DFT results

r2SCAN run on MoSi2 (I4/mmm), P trapped at a vacancy of Mo, P next to 7 Si and 1 Mo finished: shortest P-Si distance = 2.26 Å, shortest P-Mo distance = 2.66 Å, distance of P from the nearest ideal Mo site (a vacated one) = 0.74 Å